{"compound": "(110) Y2SrTe4 surface", "space_group": "P2/m", "method": "r2SCAN+rVV10", "surface energy γ [J/m2]": 0.57}
{"compound": "(112) AlAu3Cu4 surface", "space_group": "Immm", "method": "DFT-r2SCAN", "surface energy γ [J/m2]": 1.25}
{"compound": "(332) AgHf2 surface", "space_group": "I4/mcm", "method": "r2SCAN+rVV10", "surface energy γ [J/m2]": 1.84}
{"compound": "(11-20) DySbTe3 surface", "space_group": "R3m", "method": "r2SCAN+rVV10", "surface energy γ [J/m2]": 0.63}